- a-In–Ga–Zn–O with cation ratio In:Ga:Zn = 1:2:1, H atom (neighbours In at 1.79 Å (which has 5 O), Ga at 2.02 Å (5 O), Zn at 2.04 Å (4 O); nearest O at 2.37 and 2.41 Å) at an O vacancy holding one H (charge 0; as H on metal; the missing O was bonded to 1 In and 2 Ga; nearest metals In at 1.5 Å, Ga at 1.8 Å, Zn at 2.3 Å, Ga at 2.8 Å and Zn at 3.7 Å): LAK on r2SCAN geometries (remark: not checked against measurements; a learned potential made the glass; this form is never the stable one in HSE06) isotropic ¹H HFCC 18.5 MHz, principal hyperfine parameter A_ii of ¹H (smallest in magnitude) 17.5 MHz, ¹H HFCC (intermediate-magnitude principal component) 17.8 MHz, principal value of A(¹H) with the largest magnitude 20.1 MHz
- amorphous SiBCN (hydrogen content 8 at.%, cell composition Si28B24N54C8H10), one Ar atom: transition-state theory on r2SCAN on r2SCAN+rVV10 geometries (remark: not checked against measurements; the glass is a bond-switching model; may hold only below about 10^5 Pa; uncertain by an order of magnitude or more; a real film may be far more permeable) log₁₀[P/(mol m⁻¹ s⁻¹ Pa⁻¹)] for the dilute gas at 25 °C, 5-cell median -44.3
- amorphous phase of InGaZnO4 (270 K/ps quench), O atom (bonded to 1 In and 2 Ga at 1.84 to 2.12 Å), quenched sample no. 3, free of defects: DFT-r2SCAN (remark: such values missed their lab check; a learned potential made the glass) ¹⁷O NMR quadrupolar coupling parameter C_Q 5.12 MHz, η (EFG) 0.60
- monoclinic HfO2 in P21/c, Si on Hf's site next to interstitial F, charge -1, atom: Si with 1 F at 1.54 Å, 3 O at 1.60 to 1.63 Å and 1 Hf at 2.81 Å, part of the defect: DFT-r2SCAN Si Bader charge q (ground state) 3.21 e
- gaseous Fe(C4H6)(CO)2, name: (butadiene)dicarbonyliron: ωB97M-V//ωB97X-D3(BJ) (remark: a ground state's spin is unsure) singlet–triplet electronic energy gap (E_S − E_T) 0.12 eV
- the reaction Rh(C2H5)(CO)2* + H* → Rh(CO)2* + C2H6* on Rh(111): optB88-vdW//rev-vdW-DF2 (remark: the same calculation in rev-vdW-DF2 missed its lab check) activation energy relative to the separately adsorbed reactants 1.03 eV
- gas-phase reaction Si(NEt2)(OMe)3 → SiH(OMe)3 + EtN=CHMe: transition-state theory on PBE0-D3(BJ) (remark: not checked against measurements) log10 k∞ (s⁻¹) at 200 °C -20.6, log10 k∞ (s⁻¹) at 300 °C -14.7, log10 k∞ (s⁻¹) at 400 °C -10.5
- amorphous Ga2O3, O atom (neighbours Ga at 1.92 Å (which has 5 O), Ga at 1.96 Å (3 O), Ga at 2.03 Å (5 O), Ga at 2.10 Å (5 O); 3.53 Å from the defect) at an O vacancy (charge 0; the missing O was bonded to 3 Ga; nearest metals Ga at 1.2 Å, Ga at 1.9 Å, Ga at 2.5 Å, Ga at 3.3 Å and Ga at 3.4 Å), spectrum broadened by 1 eV, photon energies calibrated using the experimental ZnO peak: r2SCAN with a full core hole (remark: not checked against measurements; a learned potential made the glass; includes a lasting rearrangement of the glass) peak absorption cross section at the oxygen K edge (1st peak out of 6) 1.17 Mb, absolute height of the 2nd of 6 peaks in the oxygen K-edge absorption spectrum 0.77 Mb, O K-edge XAS peak height (absolute cross section, 3rd of 6 peaks) 0.74 Mb, O K-edge XAS intensity at the top of peak 4 of 6 (as a cross section) 0.94 Mb, O K-edge XAS intensity at the top of peak 5 of 6 (as a cross section) 0.41 Mb, O K-edge XAS intensity at the top of peak 6 of 6 (as a cross section) 0.42 Mb
- amorphous In-Zn oxide (In:Zn = 1:5), O atom (of a hydroxyl; neighbours Zn at 2.00 Å (which has 5 O), Zn at 2.00 Å (4 O), Zn at 2.02 Å (4 O); H at 1.022 Å; 1.02 Å from the defect) at interstitial H (charge +1; as a hydroxyl; nearest metals Zn at 2.4 Å, Zn at 2.4 Å, Zn at 2.4 Å, Zn at 2.5 Å and Zn at 2.5 Å): DFT-r2SCAN (remark: such values missed their lab check; a learned potential made the glass) ¹⁷O NMR quadrupolar coupling parameter C_Q -3.23 MHz, η (EFG) 0.55
- perovskite (BaTiO3)_8 containing 3 substitutional Ca at Ba positions, single quasirandom supercell optimized at zero stress, Pmm2, pseudocubic axes ordered a ≤ b ≤ c: r2SCAN+rVV10 (remark: not checked against measurements; the perovskite cell's tilts and polarity may come from its cation order; includes local shifts around the defects) polar displacement parallel to a averaged over titanium sites 0.000 angstrom, mean Ti polar displacement along the b axis 0.000 angstrom, average c-axis polar displacement of titanium atoms 0.198 angstrom
- an isolated pair of neutral Mg and Zn atoms, lowest electronic state found: scalar-relativistic r2SCAN ε_HOMO(R = 1.8 Å) -3.84 eV, ε_HOMO(R = 2 Å) -3.91 eV, ε_HOMO(R = 2.2 Å) -4.01 eV, ε_HOMO(R = 2.4 Å) -4.12 eV, ε_HOMO(R = 2.6 Å) -4.23 eV, ε_HOMO(R = 2.8 Å) -4.34 eV
- tetragonal (P42/nmc) Hf0.5Zr0.5O2 doped with 6.25 at.% Si (cation basis), polar-phase (111) in-plane lattice, ε_∥ = -1%, this phase in its lowest-energy epitaxial orientation, single quasirandom Hf15Zr15Si2O64 supercell: r2SCAN+rVV10 (remark: the tetragonal cell is distorted, and is tetragonal only on average) effective coordination number of oxygen 3.0, mean bond distance of O to its bonded neighbours 2.074 angstrom
- α-Ti, v_Ti-Sn_Ti pair, at the global minimum of its migration energy profile: RPBE (remark: a rival form or path lies close; the same calculation in PBEsol missed its lab check) defect relaxation volume -2.6 Å3
- wurtzite GaN alloyed with Zn and Zr at 12.5% and 12.5% of the cation sites, respectively, fully relaxed, single Ga36Zn6Zr6N48 SQS: DFT (LDA) (remark: the same calculation in HSE06 missed its lab check) calculated E_g (counting any defect levels) 1.47 eV
- β-Si3N4(0001) with 6.0 NH2 and 6.0 NH per nm², band of the antisymmetric Si-N stretch of NH bonded to two Si (one mode per cell) at the reacting site after the step N-H* + SiMe3Cl → N-SiMe2Cl* + CH4, 1.5 nm² cell: DFT-PBEsol (remark: not checked against measurements; the product may have lower forms) IR intensity per cell with the field normal to the surface 110 km/mol
- wurtzite GaN in No. 186, N_i-B_Ga pair, charge 0, spin 1/2, about Cs symmetry, nucleus: Ga with 4 N at 1.94 to 1.97 Å, 4.28 Å from the atom with the most spin, mean of 2 alike: r2SCAN on HSE06 geometries (remark: the isotropic part lacks core polarization; in a test radical the isotropic part was over 25% off the all-electron value) ⁶⁹Ga isotropic hyperfine coupling 16.9 MHz, ⁶⁹Ga anisotropic hyperfine parameter b (A∥ = a + 2b) 1.75 MHz